DFT (r2SCAN) predicts that ZrTa3Fe7Co (space group P3m1) has an enthalpy of formation of -0.10 eV/atom.
DFT (r2SCAN) gives ScHf3N5 (space group Cmcm) an enthalpy of formation of -1.92 eV/atom.
DFT (r2SCAN) gives HfNiYN₃ (space group C2/m, #12) an enthalpy of formation of -1.15 eV/atom.
DFT (r2SCAN) gives WBO4 (space group I41/amd) an enthalpy of formation of -2.27 eV/atom.
r²SCAN+U predicts that Cu₅O₄ (space group P1̄, #2) has an enthalpy of formation of -0.69 eV/atom.
DFT (r2SCAN) gives Nb4B (space group Pmc21) an enthalpy of formation of -0.32 eV/atom.
DFT (r2SCAN) predicts that ScYO₃ (space group R3c, #161) has an enthalpy of formation of -3.83 eV/atom.
r²SCAN+rVV10 gives Al₃CdSb₅ (space group P4̄, #81) an enthalpy of formation of -0.13 eV/atom.
DFT (r2SCAN) predicts that VGd (space group Pm3̄m, #221) has an enthalpy of formation of 0.19 eV/atom.
DFT (r2SCAN) predicts that Mn3MoN4 (space group Pnma) has an enthalpy of formation of -0.55 eV/atom.
r²SCAN+rVV10 gives AlGe₅Bi₂ (space group Cm, #8) an enthalpy of formation of 0.05 eV/atom.
r²SCAN+rVV10 gives Zn₃Ag₂SiAs₄ (space group Pmma, #51) an enthalpy of formation of -0.13 eV/atom.